Calculated properties

Q: What does PBEsol+DMFT give for Pt3Ni2In in P4/mmm?
A: The maximum PM-phase persistent d-shell moment is 0.458 μ_B, the maximum short-time (τ = 0) d-shell moment is 1.067 μ_B and the quasi-particle mass in units of the bare band mass is 1.949.

Q: What does PBEsol+DMFT give for Mg₂Ni₄AsP₃ in Amm2 (shear strain of +5.4% between the [100] and [001] directions)?
A: The maximum PM-phase persistent d-shell moment is 0.051 μ_B, the maximum short-time (τ = 0) d-shell moment is 0.956 μ_B and the quasi-particle mass in units of the bare band mass is 1.184.

Task: estimate the PBEsol+DMFT result for RbMoSeO6 in P312 (+3% uniaxial strain along [11-20], other dimensions held).
Answer: maximum PM-phase persistent d-shell moment 0.171 μ_B, maximum short-time (τ = 0) d-shell moment 1.580 μ_B and quasi-particle mass in units of the bare band mass 1.176

Q: What does PBEsol+DMFT give for VAu₄ in I4/mmm?
A: The maximum PM-phase persistent d-shell moment is 1.559 μ_B, the maximum short-time (τ = 0) d-shell moment is 2.434 μ_B and the quasi-particle mass in units of the bare band mass is 2.380.